First-principles data

According to transition-state theory with Eckart tunneling on ωB97M-V//ωB97X-D3(BJ), the gas-phase formation of Si(CH2CH3)(OCH3)3 and Zn(C2H5)(CH3O) from Si(OCH3)4 and Zn(C2H5)2 via ligand exchange (remark: not checked against measurements) has a log10 of the rate constant in cm³ molecule⁻¹ s⁻¹ (100 °C, high-pressure limit) of -27.8, a log10 of the rate constant in cm³ molecule⁻¹ s⁻¹ (200 °C, high-pressure limit) of -25.5, a log10 of the rate constant in cm³ molecule⁻¹ s⁻¹ (300 °C, high-pressure limit) of -23.9 and a log10 of the rate constant in cm³ molecule⁻¹ s⁻¹ (400 °C, high-pressure limit) of -22.7.
At the transition-state theory with Eckart tunneling on PW6B95-D3(BJ)//ωB97X-D3(BJ) (ωB97X-V for some structures) level, the gas-phase reaction of MoBr4 with CH3CH2I giving the oxidative-addition product Mo(C2H5)Br4I (remark: the same calculation in ωB97M-V missed its lab check on rates; spin-contaminated; needs a change of spin, so may be far slower; may be far slower at low pressure; a path in another spin may be far faster; backside and radical paths weren't searched) shows a log10 of the rate constant in cm³ molecule⁻¹ s⁻¹ (100 °C, singlet path, high-pressure limit) of -34.8, a log10 of the rate constant in cm³ molecule⁻¹ s⁻¹ (200 °C, singlet path, high-pressure limit) of -30.6, a log10 of the rate constant in cm³ molecule⁻¹ s⁻¹ (300 °C, singlet path, high-pressure limit) of -27.8 and a log10 of the rate constant in cm³ molecule⁻¹ s⁻¹ (400 °C, singlet path, high-pressure limit) of -25.9.
At the transition-state theory with Eckart tunneling on PW6B95-D3(BJ)//ωB97X-D3(BJ) level, the gas-phase protolysis Si(CH3)3(N(CH3)2) + CH3C(O)OH → Si(CH3)2(N(CH3)2)(OC(CH3)(O)) + CH4 (remark: the same calculation in ωB97M-V missed its lab check on rates) shows a log10 of the rate constant in cm³ molecule⁻¹ s⁻¹ (100 °C, high-pressure limit) of -36.9, a log10 of the rate constant in cm³ molecule⁻¹ s⁻¹ (200 °C, high-pressure limit) of -32.6, a log10 of the rate constant in cm³ molecule⁻¹ s⁻¹ (300 °C, high-pressure limit) of -29.7 and a log10 of the rate constant in cm³ molecule⁻¹ s⁻¹ (400 °C, high-pressure limit) of -27.7.
At the transition-state theory with Eckart tunneling on r²SCAN-D4//ωB97X-D3(BJ) level, the gas-phase ligand exchange BBr3 + BCl3 → BBr2Cl + BBrCl2 (remark: not checked against measurements) shows a log10 of the rate constant in cm³ molecule⁻¹ s⁻¹ (100 °C, high-pressure limit) of -23.4, a log10 of the rate constant in cm³ molecule⁻¹ s⁻¹ (200 °C, high-pressure limit) of -21.5, a log10 of the rate constant in cm³ molecule⁻¹ s⁻¹ (300 °C, high-pressure limit) of -20.3 and a log10 of the rate constant in cm³ molecule⁻¹ s⁻¹ (400 °C, high-pressure limit) of -19.4.
At the transition-state theory with Eckart tunneling on r²SCAN-D4//ωB97X-D3(BJ) level, the gas-phase formation of MoO(C2H5)F3 and Al(C2H5)2F from MoOF4 and Al(C2H5)3 via ligand exchange (remark: not checked against measurements; overstated, as the saddle lies below the reactants) shows a log10 of the rate constant in cm³ molecule⁻¹ s⁻¹ (100 °C, high-pressure limit) of -9.6, a log10 of the rate constant in cm³ molecule⁻¹ s⁻¹ (200 °C, high-pressure limit) of -9.8, a log10 of the rate constant in cm³ molecule⁻¹ s⁻¹ (300 °C, high-pressure limit) of -10.4 and a log10 of the rate constant in cm³ molecule⁻¹ s⁻¹ (400 °C, high-pressure limit) of -11.0.
According to transition-state theory with Eckart tunneling on PW6B95-D3(BJ)//ωB97X-D3(BJ), the gas-phase proton-transfer reaction WCl5 + CH3CH2OH → W(CH3CH2O)Cl4 + HCl (remark: the same calculation in ωB97M-V missed its lab check on rates; overstated, as the saddle lies below the reactants; strong spin-orbit coupling is left out) has a log10 of the rate constant in cm³ molecule⁻¹ s⁻¹ (100 °C, high-pressure limit) of -13.5, a log10 of the rate constant in cm³ molecule⁻¹ s⁻¹ (200 °C, high-pressure limit) of -13.7, a log10 of the rate constant in cm³ molecule⁻¹ s⁻¹ (300 °C, high-pressure limit) of -13.8 and a log10 of the rate constant in cm³ molecule⁻¹ s⁻¹ (400 °C, high-pressure limit) of -13.8.
According to transition-state theory with Eckart tunneling on r²SCAN-D4//ωB97X-D3(BJ), the gas-phase reaction HfCp2Cl2 + Si(NH2)4 → Hf(NH2)CpCl2 + Si(NH2)3(cyclo[CHCHCHCHCH]) (second reactant: a molecular model of an amino group; surface modeled: silicon nitride) (remark: not checked against measurements; another of the model's groups binds in the highest saddle, which may lie too low) has a log10 of the rate constant in cm³ molecule⁻¹ s⁻¹ (100 °C, high-pressure limit) of -32.5, a log10 of the rate constant in cm³ molecule⁻¹ s⁻¹ (200 °C, high-pressure limit) of -29.2, a log10 of the rate constant in cm³ molecule⁻¹ s⁻¹ (300 °C, high-pressure limit) of -27.1 and a log10 of the rate constant in cm³ molecule⁻¹ s⁻¹ (400 °C, high-pressure limit) of -25.6.
According to transition-state theory with Eckart tunneling on r²SCAN-D4//ωB97X-D3(BJ), the gas-phase reaction CoCp2 + C6H5OH → Co(OC6H5)Cp + CpH (second reactant: a molecular model of a phenolic hydroxyl; surface modeled: an oxidised carbon mask, or a resist) (remark: not checked against measurements; needs a change of spin, so may be far slower; another path, which needs no crossing of spins, may set the rate) has a log10 of the rate constant in cm³ molecule⁻¹ s⁻¹ (100 °C, quartet path, high-pressure limit) of -25.8, a log10 of the rate constant in cm³ molecule⁻¹ s⁻¹ (200 °C, quartet path, high-pressure limit) of -23.4, a log10 of the rate constant in cm³ molecule⁻¹ s⁻¹ (300 °C, quartet path, high-pressure limit) of -21.8 and a log10 of the rate constant in cm³ molecule⁻¹ s⁻¹ (400 °C, quartet path, high-pressure limit) of -20.7.
At the transition-state theory with Eckart tunneling on CCSD(T)//ωB97X-D3(BJ) level, the gas-phase formation of SiH2Br2 and BH2Br from SiHBr3 and BH3 via ligand exchange (remark: not checked against measurements; its basis overbinds saddles with such heavy atoms, so the barrier is probably too low) shows a log10 of the rate constant in cm³ molecule⁻¹ s⁻¹ (100 °C, high-pressure limit) of -21.7, a log10 of the rate constant in cm³ molecule⁻¹ s⁻¹ (200 °C, high-pressure limit) of -20.0, a log10 of the rate constant in cm³ molecule⁻¹ s⁻¹ (300 °C, high-pressure limit) of -18.8 and a log10 of the rate constant in cm³ molecule⁻¹ s⁻¹ (400 °C, high-pressure limit) of -17.9.
According to transition-state theory with Eckart tunneling on PW6B95-D3(BJ)//ωB97X-D3(BJ), the gas-phase formation of RuHCl3 and SiHCl3 from RuCl4 and SiH2Cl2 via ligand exchange (remark: not checked against measurements; a ground state's spin is unsure) has a log10 of the rate constant in cm³ molecule⁻¹ s⁻¹ (100 °C, high-pressure limit) of -23.4, a log10 of the rate constant in cm³ molecule⁻¹ s⁻¹ (200 °C, high-pressure limit) of -21.7, a log10 of the rate constant in cm³ molecule⁻¹ s⁻¹ (300 °C, high-pressure limit) of -20.5 and a log10 of the rate constant in cm³ molecule⁻¹ s⁻¹ (400 °C, high-pressure limit) of -19.7.
At the transition-state theory with Eckart tunneling on PBE0-D3(BJ)//ωB97X-D3(BJ) (ωB97X-V for some structures) level, the gas-phase ligand exchange WH2(O)F2 + SiH4 → WH3(O)F + SiH3F (remark: not checked against measurements) shows a log10 of the rate constant in cm³ molecule⁻¹ s⁻¹ (100 °C, high-pressure limit) of -18.6, a log10 of the rate constant in cm³ molecule⁻¹ s⁻¹ (200 °C, high-pressure limit) of -17.5, a log10 of the rate constant in cm³ molecule⁻¹ s⁻¹ (300 °C, high-pressure limit) of -16.8 and a log10 of the rate constant in cm³ molecule⁻¹ s⁻¹ (400 °C, high-pressure limit) of -16.2.
According to transition-state theory with Eckart tunneling on PW6B95-D3(BJ)//ωB97X-D3(BJ), the gas-phase proton-transfer reaction SiF4 + CH3C(O)OH → SiF3OC(CH3)(O) + HF (remark: the same calculation in ωB97M-V missed its lab check on rates; part of the path wasn't followed, so the barrier may be higher) has a log10 of the rate constant in cm³ molecule⁻¹ s⁻¹ (100 °C, high-pressure limit) of -19.8, a log10 of the rate constant in cm³ molecule⁻¹ s⁻¹ (200 °C, high-pressure limit) of -18.6, a log10 of the rate constant in cm³ molecule⁻¹ s⁻¹ (300 °C, high-pressure limit) of -17.8 and a log10 of the rate constant in cm³ molecule⁻¹ s⁻¹ (400 °C, high-pressure limit) of -17.2.
According to transition-state theory with Eckart tunneling on ωB97M-V//ωB97X-D3(BJ), the gas-phase reaction MoOF4 + (CH3)2NNH2 → MoO(CH3N(CH3)NH)F3 + HF (remark: this method missed its lab check on rates; overstated, as the saddle lies below the reactants) has a log10 of the rate constant in cm³ molecule⁻¹ s⁻¹ (100 °C, high-pressure limit) of -12.7, a log10 of the rate constant in cm³ molecule⁻¹ s⁻¹ (200 °C, high-pressure limit) of -13.3, a log10 of the rate constant in cm³ molecule⁻¹ s⁻¹ (300 °C, high-pressure limit) of -13.6 and a log10 of the rate constant in cm³ molecule⁻¹ s⁻¹ (400 °C, high-pressure limit) of -13.8.
According to transition-state theory with Eckart tunneling on ωB97M-V//ωB97X-D3(BJ), the gas-phase protolysis MoH2Cp2 + (CH3)3CNH2 → MoH((CH3)3CNH)Cp2 + H2 (remark: this method missed its lab check on rates) has a log10 of the rate constant in cm³ molecule⁻¹ s⁻¹ (100 °C, high-pressure limit) of -54.3, a log10 of the rate constant in cm³ molecule⁻¹ s⁻¹ (200 °C, high-pressure limit) of -46.1, a log10 of the rate constant in cm³ molecule⁻¹ s⁻¹ (300 °C, high-pressure limit) of -40.7 and a log10 of the rate constant in cm³ molecule⁻¹ s⁻¹ (400 °C, high-pressure limit) of -36.8.
At the transition-state theory with Eckart tunneling on ωB97M-V//ωB97X-D3(BJ) level, the gas-phase protolysis SiH2I2 + CH3CH(CH3)OH → SiH2IOCH(CH3)2 + HI (remark: this method missed its lab check on rates) shows a log10 of the rate constant in cm³ molecule⁻¹ s⁻¹ (100 °C, high-pressure limit) of -17.8, a log10 of the rate constant in cm³ molecule⁻¹ s⁻¹ (200 °C, high-pressure limit) of -17.3, a log10 of the rate constant in cm³ molecule⁻¹ s⁻¹ (300 °C, high-pressure limit) of -17.0 and a log10 of the rate constant in cm³ molecule⁻¹ s⁻¹ (400 °C, high-pressure limit) of -16.8.
According to transition-state theory with Eckart tunneling on ωB97M-V//ωB97X-D3(BJ), the gas-phase ligand exchange RuHCl3 + SiH4 → RuH2Cl2 + SiH3Cl (remark: not checked against measurements; a ground state's spin is unsure; spin-contaminated; needs a change of spin, so may be far slower; a path in another spin may be far faster) has a log10 of the rate constant in cm³ molecule⁻¹ s⁻¹ (100 °C, singlet path, high-pressure limit) of -15.8, a log10 of the rate constant in cm³ molecule⁻¹ s⁻¹ (200 °C, singlet path, high-pressure limit) of -15.3, a log10 of the rate constant in cm³ molecule⁻¹ s⁻¹ (300 °C, singlet path, high-pressure limit) of -14.9 and a log10 of the rate constant in cm³ molecule⁻¹ s⁻¹ (400 °C, singlet path, high-pressure limit) of -14.6.
At the transition-state theory with Eckart tunneling on PW6B95-D3(BJ)//ωB97X-D3(BJ) level, the reaction Ru(C2H5)(C5H5)(CO)2 + SiH(CH3)3 → RuH(C5H5)(CO)2 + Si(CH2CH3)(CH3)3 in the gas phase (remark: not checked against measurements; part of the path wasn't followed, so the barrier may be higher) shows a log10 of the rate constant in cm³ molecule⁻¹ s⁻¹ (100 °C, high-pressure limit) of -42.3, a log10 of the rate constant in cm³ molecule⁻¹ s⁻¹ (200 °C, high-pressure limit) of -36.7, a log10 of the rate constant in cm³ molecule⁻¹ s⁻¹ (300 °C, high-pressure limit) of -33.0 and a log10 of the rate constant in cm³ molecule⁻¹ s⁻¹ (400 °C, high-pressure limit) of -30.4.
According to transition-state theory with Eckart tunneling on PBE0-D3(BJ)//ωB97X-D3(BJ), the gas-phase proton-transfer reaction NbF4I + HI → NbF3I2 + HF (remark: the same calculation in ωB97M-V missed its lab check on rates) has a log10 of the rate constant in cm³ molecule⁻¹ s⁻¹ (100 °C, high-pressure limit) of -18.6, a log10 of the rate constant in cm³ molecule⁻¹ s⁻¹ (200 °C, high-pressure limit) of -17.6, a log10 of the rate constant in cm³ molecule⁻¹ s⁻¹ (300 °C, high-pressure limit) of -16.9 and a log10 of the rate constant in cm³ molecule⁻¹ s⁻¹ (400 °C, high-pressure limit) of -16.3.
According to transition-state theory with Eckart tunneling on ωB97M-V//ωB97X-D3(BJ), the gas-phase abstraction Al(CH3CH(CH3)O)(CH3)2 + H → Al(CH3CH(CH3)O)(CH2)(CH3) + H2 has a log10 of the rate constant in cm³ molecule⁻¹ s⁻¹ (100 °C, high-pressure limit) of -15.3, a log10 of the rate constant in cm³ molecule⁻¹ s⁻¹ (200 °C, high-pressure limit) of -14.5, a log10 of the rate constant in cm³ molecule⁻¹ s⁻¹ (300 °C, high-pressure limit) of -13.9 and a log10 of the rate constant in cm³ molecule⁻¹ s⁻¹ (400 °C, high-pressure limit) of -13.4.
According to transition-state theory with Eckart tunneling on PW6B95-D3(BJ)//ωB97X-D3(BJ), the gas-phase proton-transfer reaction SnH(CH3)3 + H2 → SnH2(CH3)2 + CH4 (remark: the same calculation in ωB97M-V missed its lab check on rates) has a log10 of the rate constant in cm³ molecule⁻¹ s⁻¹ (100 °C, high-pressure limit) of -47.6, a log10 of the rate constant in cm³ molecule⁻¹ s⁻¹ (200 °C, high-pressure limit) of -40.9, a log10 of the rate constant in cm³ molecule⁻¹ s⁻¹ (300 °C, high-pressure limit) of -36.0 and a log10 of the rate constant in cm³ molecule⁻¹ s⁻¹ (400 °C, high-pressure limit) of -32.4.
According to transition-state theory with Eckart tunneling on PBE0-D3(BJ)//ωB97X-D3(BJ), the gas-phase proton-transfer reaction Ta(CH3)3Cl2 + CH3SH → Ta(CH3S)(CH3)3Cl + HCl (remark: the same calculation in ωB97M-V missed its lab check on rates) has a log10 of the rate constant in cm³ molecule⁻¹ s⁻¹ (100 °C, high-pressure limit) of -24.3, a log10 of the rate constant in cm³ molecule⁻¹ s⁻¹ (200 °C, high-pressure limit) of -22.1, a log10 of the rate constant in cm³ molecule⁻¹ s⁻¹ (300 °C, high-pressure limit) of -20.7 and a log10 of the rate constant in cm³ molecule⁻¹ s⁻¹ (400 °C, high-pressure limit) of -19.6.
At the transition-state theory with Eckart tunneling on r²SCAN-D4//ωB97X-D3(BJ) level, the gas-phase protolysis Rh(C2H4)2Cp + CH3C(O)OH → Rh(CH3C(O)O)(C2H4)2 + CpH (remark: the same calculation in ωB97M-V missed its lab check on rates; part of the path wasn't followed, so the barrier may be higher) shows a log10 of the rate constant in cm³ molecule⁻¹ s⁻¹ (100 °C, high-pressure limit) of -26.6, a log10 of the rate constant in cm³ molecule⁻¹ s⁻¹ (200 °C, high-pressure limit) of -24.3, a log10 of the rate constant in cm³ molecule⁻¹ s⁻¹ (300 °C, high-pressure limit) of -22.8 and a log10 of the rate constant in cm³ molecule⁻¹ s⁻¹ (400 °C, high-pressure limit) of -21.7.
At the transition-state theory with Eckart tunneling on PW6B95-D3(BJ)//ωB97X-D3(BJ) (ωB97X-V for some structures) level, the gas-phase formation of WH2Br3 and SiH3Br from WHBr4 and SiH4 via ligand exchange (remark: not checked against measurements; strong spin-orbit coupling is left out) shows a log10 of the rate constant in cm³ molecule⁻¹ s⁻¹ (100 °C, high-pressure limit) of -19.9, a log10 of the rate constant in cm³ molecule⁻¹ s⁻¹ (200 °C, high-pressure limit) of -18.5, a log10 of the rate constant in cm³ molecule⁻¹ s⁻¹ (300 °C, high-pressure limit) of -17.6 and a log10 of the rate constant in cm³ molecule⁻¹ s⁻¹ (400 °C, high-pressure limit) of -16.9.
According to transition-state theory with Eckart tunneling on PW6B95-D3(BJ)//ωB97X-D3(BJ), the gas-phase formation of SiH4 and AlH2Br from SiH3Br and AlH3 via ligand exchange (remark: not checked against measurements; overstated, as the saddle lies below the reactants) has a log10 of the rate constant in cm³ molecule⁻¹ s⁻¹ (100 °C, high-pressure limit) of -11.9, a log10 of the rate constant in cm³ molecule⁻¹ s⁻¹ (200 °C, high-pressure limit) of -12.0, a log10 of the rate constant in cm³ molecule⁻¹ s⁻¹ (300 °C, high-pressure limit) of -12.1 and a log10 of the rate constant in cm³ molecule⁻¹ s⁻¹ (400 °C, high-pressure limit) of -12.1.
According to transition-state theory with Eckart tunneling on PBE0-D3(BJ)//ωB97X-D3(BJ), the gas-phase protolysis RuCp2 + CH3SH → Ru(CH3S)Cp + CpH (remark: the same calculation in ωB97M-V missed its lab check on rates; part of the path wasn't followed, so the barrier may be higher) has a log10 of the rate constant in cm³ molecule⁻¹ s⁻¹ (100 °C, high-pressure limit) of -36.5, a log10 of the rate constant in cm³ molecule⁻¹ s⁻¹ (200 °C, high-pressure limit) of -30.6, a log10 of the rate constant in cm³ molecule⁻¹ s⁻¹ (300 °C, high-pressure limit) of -27.2 and a log10 of the rate constant in cm³ molecule⁻¹ s⁻¹ (400 °C, high-pressure limit) of -25.1.
At the transition-state theory with Eckart tunneling on PBE0-D3(BJ)//ωB97X-D3(BJ) level, the gas-phase ligand exchange MoO2(acac)2 + SiH(CH3)3 → MoH(O)2(acac) + Si(CH3)3(OC(CH3)(CHC(CH3)(O))) (acac: acetylacetonate) (remark: not checked against measurements; part of the path wasn't followed, so the barrier may be higher) shows a log10 of the rate constant in cm³ molecule⁻¹ s⁻¹ (100 °C, high-pressure limit) of -33.9, a log10 of the rate constant in cm³ molecule⁻¹ s⁻¹ (200 °C, high-pressure limit) of -30.1, a log10 of the rate constant in cm³ molecule⁻¹ s⁻¹ (300 °C, high-pressure limit) of -27.5 and a log10 of the rate constant in cm³ molecule⁻¹ s⁻¹ (400 °C, high-pressure limit) of -25.8.
At the transition-state theory with Eckart tunneling on ωB97M-V//ωB97X-D3(BJ) level, the gas-phase formation of ScCl2F and SiClF3 from ScCl3 and SiF4 via ligand exchange (remark: not checked against measurements; part of the path wasn't followed, so the barrier may be higher) shows a log10 of the rate constant in cm³ molecule⁻¹ s⁻¹ (100 °C, high-pressure limit) of -15.0, a log10 of the rate constant in cm³ molecule⁻¹ s⁻¹ (200 °C, high-pressure limit) of -14.8, a log10 of the rate constant in cm³ molecule⁻¹ s⁻¹ (300 °C, high-pressure limit) of -14.7 and a log10 of the rate constant in cm³ molecule⁻¹ s⁻¹ (400 °C, high-pressure limit) of -14.6.
According to transition-state theory with Eckart tunneling on ωB97M-V//ωB97X-D3(BJ), the gas-phase proton-transfer reaction WH(O)2Cl + H2 → WH2(O)2 + HCl (remark: this method missed its lab check on rates) has a log10 of the rate constant in cm³ molecule⁻¹ s⁻¹ (100 °C, high-pressure limit) of -31.3, a log10 of the rate constant in cm³ molecule⁻¹ s⁻¹ (200 °C, high-pressure limit) of -27.3, a log10 of the rate constant in cm³ molecule⁻¹ s⁻¹ (300 °C, high-pressure limit) of -24.7 and a log10 of the rate constant in cm³ molecule⁻¹ s⁻¹ (400 °C, high-pressure limit) of -22.8.
At the transition-state theory with Eckart tunneling on PBE0-D3(BJ)//ωB97X-D3(BJ) level, Ni(tmeda)Cl2 + F → Ni(CH3N(CH2)CH2CH2N(CH3)CH3)Cl2 + HF in the gas phase (tmeda: tetramethylethylenediamine) (remark: not checked against measurements; in ωB97M-V at 300 °C it's limited by collisions, so only an upper bound; spin-contaminated; part of the path wasn't followed, so the barrier may be higher; overstated, as the saddle lies below the reactants) shows a log10 of the rate constant in cm³ molecule⁻¹ s⁻¹ (100 °C, high-pressure limit) of -9.3, a log10 of the rate constant in cm³ molecule⁻¹ s⁻¹ (200 °C, high-pressure limit) of -9.2, a log10 of the rate constant in cm³ molecule⁻¹ s⁻¹ (300 °C, high-pressure limit) of -9.2 and a log10 of the rate constant in cm³ molecule⁻¹ s⁻¹ (400 °C, high-pressure limit) of -9.2.
According to transition-state theory with Eckart tunneling on PBE0-D3(BJ)//ωB97X-D3(BJ), the gas-phase proton-transfer reaction SiCl2F2 + HF → SiClF3 + HCl (remark: the same calculation in ωB97M-V missed its lab check on rates) has a log10 of the rate constant in cm³ molecule⁻¹ s⁻¹ (100 °C, high-pressure limit) of -27.1, a log10 of the rate constant in cm³ molecule⁻¹ s⁻¹ (200 °C, high-pressure limit) of -24.1, a log10 of the rate constant in cm³ molecule⁻¹ s⁻¹ (300 °C, high-pressure limit) of -22.1 and a log10 of the rate constant in cm³ molecule⁻¹ s⁻¹ (400 °C, high-pressure limit) of -20.7.
At the transition-state theory with Eckart tunneling on ωB97M-V//ωB97X-D3(BJ) level, the gas-phase protolysis Cu(acac)2 + (CH3)2NNH2 → Cu(CH3N(CH3)NH)(acac) + Hacac (Hacac: acetylacetone (enol), acac: acetylacetonate) (remark: this method missed its lab check on rates) shows a log10 of the rate constant in cm³ molecule⁻¹ s⁻¹ (100 °C, high-pressure limit) of -21.5, a log10 of the rate constant in cm³ molecule⁻¹ s⁻¹ (200 °C, high-pressure limit) of -20.2, a log10 of the rate constant in cm³ molecule⁻¹ s⁻¹ (300 °C, high-pressure limit) of -19.3 and a log10 of the rate constant in cm³ molecule⁻¹ s⁻¹ (400 °C, high-pressure limit) of -18.6.
At the transition-state theory with Eckart tunneling on r²SCAN-D4//ωB97X-D3(BJ) level, the gas-phase reaction of Pt(CH2CHCH2)2 with SiH4 giving the oxidative-addition product PtH(CH2CHCH2)2(SiH3) (remark: the same calculation in ωB97M-V missed its lab check on rates; may be far slower at low pressure) shows a log10 of the rate constant in cm³ molecule⁻¹ s⁻¹ (100 °C, high-pressure limit) of -17.7, a log10 of the rate constant in cm³ molecule⁻¹ s⁻¹ (200 °C, high-pressure limit) of -16.7, a log10 of the rate constant in cm³ molecule⁻¹ s⁻¹ (300 °C, high-pressure limit) of -16.0 and a log10 of the rate constant in cm³ molecule⁻¹ s⁻¹ (400 °C, high-pressure limit) of -15.4.